a-In-W-O (In:W = 5:1) containing an H_i defect (sample #3, 165 atoms) was studied in DD-PBE0 + transition-state theory with r²SCAN prefactors (remark: a learned potential made the glass; the activation energy is too high, to judge by measurements on In-Ga-Zn oxides), where its effective activation energy of defect diffusion, charge state +1, 100 to 400 °C equals 1.12 eV and its log D_0 (base 10, D_0 in cm²/s) from the Arrhenius relation D = D_0 exp(-E_a/kT), q = +1, 100 to 400 °C equals -1.7.
interstitial hydrogen in amorphous indium gallium zinc oxide (In:Ga:Zn = 2:2:1) (sample #8, 168 atoms) was studied in r²SCAN + transition-state theory (remark: a learned potential made the glass; the activation energy is too high, to judge by measurements), where its effective activation energy of defect diffusion, charge state +1, 100 to 400 °C equals 1.00 eV and its log D_0 (base 10, D_0 in cm²/s) from the Arrhenius relation D = D_0 exp(-E_a/kT), q = +1, 100 to 400 °C equals -1.7.
interstitial hydrogen in amorphous indium gallium magnesium oxide (In:Ga:Mg = 1:1:1) (sample #4, 154 atoms) was studied in HSE06 (relaxed in HSE06) + transition-state theory with r²SCAN prefactors (remark: a learned potential made the glass; the activation energy is too high, to judge by measurements on In-Ga-Zn oxides), where its effective activation energy of defect diffusion, charge state +1, 100 to 400 °C equals 1.43 eV and its log D_0 (base 10, D_0 in cm²/s) from the Arrhenius relation D = D_0 exp(-E_a/kT), q = +1, 100 to 400 °C equals -0.5.
Within HSE06 + transition-state theory with r²SCAN prefactors, a-Ga-Zn-O (Ga:Zn = 5:1) containing an H_i defect (sample #2, 174 atoms) (remark: a learned potential made the glass; the activation energy is too high, to judge by measurements) is found to have an effective activation energy of defect diffusion, charge state +1, 100 to 400 °C of 0.73 eV.